orthorhombic zirconium(IV) nitride (Zr3N4) (space group Pnma, #62) by DD-r2SCANH with spin-orbit coupling -> excess of the least direct gap over the band gap by DD-r2SCANH 0.03 eV